First-principles data

| Formula | Symmetry | Theory | Result |
|---|---|---|---|
| CuNbF6 | P-31c, No. 163 | r²SCAN shifted to the HSE06 gap | ordinary-ray index of refraction at a wavelength of 589 nm 3.82; refractive index nc at 589 nm 5.15 |
| K2MgCl3F | Immm | r²SCAN shifted to the HSE06 gap | na(589 nm) 1.57; refractive index nb at 589 nm 1.62; refractive index nc at 589 nm 1.61 |
| S2Br2 | Aea2, No. 41 | r²SCAN+rVV10 shifted to the HSE06 gap | na(589 nm) 2.90; refractive index nb at 589 nm 2.08; refractive index nc at 589 nm 2.35 |
| AgTeO2(NO3) | Pbcn, No. 60 | r²SCAN shifted to the HSE06 gap | na(589 nm) 2.07; refractive index nb at 589 nm 2.04; refractive index nc at 589 nm 2.08 |
| C18H12N6 | P-1, No. 2 | r²SCAN+rVV10 shifted to the HSE06 gap | refractive index n at 14° from [100] (λ = 589 nm) 1.59; refractive index nc at 589 nm 2.09; refractive index at 589 nm nearly normal to the ac plane 2.11 |
| IrV3O9 | C2/c, No. 15 | r²SCAN+U shifted to the HSE06 gap | refractive index nb at 589 nm 3.11; n at 589 nm along the indicatrix axis 4° from the crystallographic c axis 3.08; n(589 nm) nearly ⊥ bc 3.28 |
| CsPbBr3 | P4/mbm | r²SCAN shifted to the HSE06 gap + spin-orbit coupling | ordinary-ray index of refraction at a wavelength of 589 nm 2.33; refractive index nc at 589 nm 2.48 |
| Y2IrO6 | P2_1/c, No. 14 | r²SCAN shifted to the HSE06 gap | refractive index n at 7° from [100] (λ = 589 nm) 2.86; refractive index nb at 589 nm 3.00; refractive index at 589 nm nearly normal to the ab plane 3.36 |
| Sb2OTe2 | C2/m | r²SCAN shifted to the HSE06 gap + spin-orbit coupling | refractive index n at 5° from [100] (λ = 589 nm) 4.27; refractive index nb at 589 nm 5.28; refractive index at 589 nm nearly normal to the ab plane 5.20 |
| yellow-phase RbSnI3 | Pnma, No. 62 | r²SCAN+rVV10 shifted to the HSE06 gap | na(589 nm) 2.47; refractive index nb at 589 nm 2.57; refractive index nc at 589 nm 2.48 |
| yaroshevskite (Cu9V4O18Cl2) | - | r²SCAN shifted to the HSE06 gap | 589 nm refractive index along an indicatrix axis inclined at 58° to b 2.15; refractive index n at 30° from [100] (λ = 589 nm) 2.25; n at 589 nm along the indicatrix axis 31° from the crystallographic c axis 2.38 |
| Eu2BN2I | P2_1/m, No. 11 | r²SCAN shifted to the HSE06 gap | refractive index nb at 589 nm 2.47; n at 589 nm along the indicatrix axis 39° from the crystallographic c axis 2.50; refractive index n at 37° from [100] (λ = 589 nm) 2.55 |